First-principles data

We ran HSE06 hybrid DFT on the (110) face of tetragonal RbScO2 (space group I-42d, tetragonal) (8.4 Å film) and found that its surface energy per unit area is 0.99 J m-2. We ran r2SCAN meta-GGA on the (001) face of orthorhombic Ti6CO2 (space group Pnnm, orthorhombic) (8.9 Å film) and found that its surface energy per unit area is 2.06 J m-2. When the (001) face of tetragonal ordered Rb0.8K0.2I (space group I4/mmm, tetragonal) (18.1 Å film) is calculated with DFT-LDA (remark: doubtful: it includes the strain energy of another functional's geometry), the surface energy per unit area is 0.13 J m-2. We ran r2SCAN meta-GGA on the (110) face of tetragonal V5Al4 (space group I4/mmm, tetragonal) (12.2 Å film) and found that its surface energy per unit area is 1.87 J m-2. We ran DFT (PBEsol) on the (110) face of cubic NH4At (space group P-43m, cubic) (15.4 Å film) and found that its surface energy per unit area is 0.15 J m-2. When the (101) face of tetragonal MgSc5Ir4 (space group P4/mmm, tetragonal) (12.3 Å film) is calculated with DFT-LDA (remark: doubtful: it includes the strain energy of another functional's geometry), the surface energy per unit area is 2.42 J m-2. When the (101) face of tetragonal Rb2TeCl6 (rubidium hexachlorotellurate(IV)) (space group I4/m, tetragonal) (5.9 Å film) is calculated with mBEEF (remark: doubtful: it includes the strain energy of another functional's geometry), the surface energy per unit area is 0.09 J m-2. When the (10-11) surface of Pd2Te3 (space group R-3c) (11.5 Å film) is calculated with PET-MAD-S 1.6 (machine-learned potential), the surface energy per unit area is 0.50 J m-2.